Calculated properties

1. Ge1 S8 Sn3 [C2, #5]: WC (remark: doubtful: it includes the strain energy of another functional's geometry) enthalpy of mixing ΔH_mix from the I4̄2d end members GeS₂ and SnS₂ -0.765 meV per atom